DFT results

vdW-DF3-opt1 run on K₂InH₅ (space group P4/mmm) finished: computed energy gap = 1.01 eV
HSE12s run on L12 Pt3Sn (space group Pm-3m), +2% uniaxial strain along [111], other dimensions held finished: computed energy gap = 0.00 eV
r²SCAN+D3(BJ) run on C18H12ClN3O3 (space group P-1), at 8 GPa finished: computed energy gap = 2.16 eV
mBEEF run on VW2Pd12 (space group I4/m) finished: computed energy gap = 0.00 eV